First-principles data

LAK predicts that ilmenite-type ZnTiO3 has an enthalpy of formation of -2.76 eV per atom. Measurements on it find a formation enthalpy of -309.1 kcal/mol (298 K).

HSE06 gives BaLaZn2In2 (P-3m1) an enthalpy of formation of -0.51 eV per atom.

SevenNet-0 (machine-learned potential) gives RbYIn2Cl6 (R3) an enthalpy of formation of -1.75 eV per atom.

r2SCAN+rVV10 predicts that Ga5AlSb5As (P3m1) has an enthalpy of formation of -0.23 eV per atom.

PBEsol gives LiInS (Cmcm) an enthalpy of formation of -0.80 eV per atom.

HSE06 predicts that TaWMoP3 (Cm) (remark: doubtful: it includes the strain energy of another functional's geometry) has an enthalpy of formation of -0.74 eV per atom.

LDA predicts that Na2HgTe (Fm-3m) has an enthalpy of formation of -0.64 eV per atom.

RPA@PBEsol gives ZrTaRu2 (P4/mmm) (remark: doubtful: it includes the strain energy of another functional's geometry) an enthalpy of formation of -0.50 eV per atom.

PBEsol gives Sc2SeS2 (Pm) an enthalpy of formation of -1.86 eV per atom.

BEEF-vdW gives AgSn5 (Cmmm) (remark: doubtful: it relaxed to a cell whose proportions differ from the given one's by over 8%) an enthalpy of formation of 0.09 eV per atom.

HSE06 predicts that La4PAsBiSb (P2/m) has an enthalpy of formation of -1.58 eV per atom.

HSE06 gives LaYSe3 (Fdd2) an enthalpy of formation of -2.18 eV per atom.

PBEsol predicts that SrMg2O3 (Immm) has an enthalpy of formation of -2.73 eV per atom.

LDA predicts that KCa2Cd2As3 (R-3m) has an enthalpy of formation of -0.73 eV per atom.

LDA gives SnHgS2 (P3m1) (remark: doubtful: it includes the strain energy of another functional's geometry) an enthalpy of formation of -0.24 eV per atom.

r2SCAN predicts that In4AuSb2As3 (Imm2) has an enthalpy of formation of -0.17 eV per atom.